Calculated properties

We ran DFT-PBEsol on HfCoNi$_2$Si$_4$ (Pm) (pressurized to 20 GPa) and found that its calculated electronic band gap is 0.0 eV.
When GaAlN2 (P3m1) (P3m1 order with 25% unlike pairs) is calculated with HSE06@PBE, the calculated electronic band gap is 3.7 eV.